DFT results

PBEsol on rescaled r²SCAN geometries run on TaSi2 [P6222], Cl migration by the interstitial mechanism (remark: not checked against measurements) finished: migration barrier for diffusion within the (001) plane (without zero-point energy) = 0.90 eV, migration barrier for diffusion within the (001) plane (with zero-point energy from r2SCAN) = 0.89 eV
RPBE on rescaled r²SCAN geometries run on Hf [P63/mmc], B migration by the interstitial mechanism (remark: the same calculation in r2SCAN missed its lab check on diffusivities) finished: migration barrier for diffusion within the (001) plane (without zero-point energy) = 2.07 eV, migration barrier for diffusion within the (001) plane (with zero-point energy from r2SCAN) = 2.04 eV
r2SCAN meta-GGA run on MoSi2 [I4/mmm], Cl migration by the interstitial mechanism, on the way Cl takes a site of Si and pushes that atom out (remark: not checked against measurements) finished: migration barrier for diffusion within the (001) plane (without zero-point energy) = 1.26 eV, migration barrier for diffusion within the (001) plane (with zero-point energy) = 1.23 eV